Calculated properties

hexagonal barium silicide (P6/mmm), at 2 GPa / GGA-PBEsol / density of states within about 0.2 eV of the Fermi level 0.549 states/eV per atom